DFT results

Calculations on CCH₂OH on Ir(111) with rev-vdW-DF2 yield a d_min(C–Ir), adsorbate C to surface Ir of 2.02 angstrom, a C–C bond length in the adsorbate of 1.51 angstrom, a longest C–H bond in the adsorbed species of 1.11 angstrom, a C-O bond length of the adsorbed species of 1.42 angstrom and an O-H bond length of the adsorbed species of 0.98 angstrom.